{"compound": "α-quartz SiO2", "system": "(V_Si–H_i) defect complex, net spin 0 μB at charge -1 and 1 μB at charge -2", "method": "HISS", "remark": "a lower electronic state was found; one charge is never the lowest (negative U); one vibration describes it poorly; from an extrapolated curve; such values missed their lab check", "Huang Rhys factor (charge -2, from the geometry of charge -1)": 170}